Computed values

Ag<sub>23</sub>Al<sub>7</sub>F<sub>48</sub>GdK [P1]; HSE06; calculated electronic band gap: 3.28 eV
iridium palladium antimonide (IrPd<sub>3</sub>Sb<sub>4</sub>) [P-3m1]; r²SCAN; calculated electronic band gap: 0.00 eV
CaGe<sub>2</sub>O<sub>5</sub> [Pbca]; HSE06; calculated electronic band gap: 4.34 eV
diarsenic pentoxide [Pnna]; HSE06; calculated electronic band gap: 3.95 eV
Be13C5N2 [I-4m2]; HSE06; calculated electronic band gap: 2.25 eV
silver(I) sulfide [I4<sub>1</sub>32]; HSE06; calculated electronic band gap: 0.82 eV; vs experiment: Ag2S (P21/c): band gap = 1.14 eV
CsTcO4 [Pbcn]; HSE06; calculated electronic band gap: 5.02 eV
barium palladium chloride (BaPdCl<sub>6</sub>) [R-3]; HSE06; calculated electronic band gap: 2.42 eV
TaW2Pt2 [P4/mmm]; r²SCAN; calculated electronic band gap: 0.00 eV
CdIn2GeN4 [I-42m]; HSE06+D3; calculated electronic band gap: 1.30 eV
RbCuTe [P4/nmm]; r2SCAN+rVV10; calculated electronic band gap: 0.77 eV
CsCl-type PtSc; revTPSS; calculated electronic band gap: 0.00 eV; vs experiment: band gap = 0 eV (CsCl type, a metal, no gap)
Ag<sub>4</sub>AuIn<sub>4</sub>Li<sub>5</sub>O<sub>20</sub>Sc<sub>6</sub> [C2/m]; DD-RSH-CAM with spin-orbit coupling; calculated electronic band gap: 4.06 eV
B<sub>5</sub>Ba<sub>10</sub>CuN<sub>12</sub> [C2/m]; HSE06 with spin-orbit coupling; calculated electronic band gap: 2.12 eV
barium aluminum selenide (Ba<sub>4</sub>AlSe<sub>5</sub>) [P-1]; r2SCAN+rVV10; calculated electronic band gap: 1.50 eV
potassium lanthanum tetrafluoride [I4<sub>1</sub>/amd]; HSE06; calculated electronic band gap: 9.24 eV
barium beryllium oxide (BaBe<sub>3</sub>O<sub>4</sub>) [P6<sub>3</sub>22]; r²SCAN; calculated electronic band gap: 4.80 eV
aluminium thiophosphate [P2<sub>1</sub>/c]; DD-r2SCANH; calculated electronic band gap: 4.58 eV
As<sub>2</sub>CaCd<sub>5</sub>Cl<sub>6</sub> [P-3m1]; HSE06; calculated electronic band gap: 2.89 eV
lithium niobium sulfide (Li<sub>3</sub>NbS<sub>4</sub>) [I-42m]; HSE06; calculated electronic band gap: 3.39 eV
Cu<sub>2</sub>SiTe<sub>3</sub> [Cc]; HSE06; calculated electronic band gap: 0.82 eV
MnMo<sub>11</sub>O<sub>48</sub>YZr<sub>5</sub> [Cm]; HSE06; calculated electronic band gap: 2.55 eV
Mg2TaN3 [C2/m]; DD-r2SCANH with spin-orbit coupling; calculated electronic band gap: 2.35 eV
LaO<sub>14</sub>P<sub>2</sub>Sb<sub>3</sub> [R-3m]; DD-RSH-CAM with spin-orbit coupling; calculated electronic band gap: 6.75 eV
mercury rhenium oxide (Hg<sub>2</sub>ReO<sub>5</sub>) [P2<sub>1</sub>/c]; HSE06; calculated electronic band gap: 3.47 eV
yttrium cadmium fluoride (Y<sub>2</sub>CdF<sub>8</sub>) [P2<sub>1</sub>/c]; DD-r2SCANH with spin-orbit coupling; calculated electronic band gap: 9.85 eV
F<sub>6</sub>In<sub>2</sub>Si [Fm-3m]; HSE06; calculated electronic band gap: 4.58 eV
monoclinic As1 Cd7 Gd1 Se8 Te7 Zn8 [Cm]; HSE06; calculated electronic band gap: 1.71 eV
lead gadolinium indium oxide (PbGd<sub>12</sub>In<sub>3</sub>O<sub>24</sub>) [R-3]; HSE06; calculated electronic band gap: 1.11 eV
CaCu<sub>4</sub>Al intermetallic [Cmmm]; r²SCAN; calculated electronic band gap: 0.00 eV
AlF<sub>6</sub>GaKNa [R3m]; r²SCAN; calculated electronic band gap: 5.16 eV
Cu<sub>12</sub>Ga intermetallic [R-3]; r²SCAN; calculated electronic band gap: 0.00 eV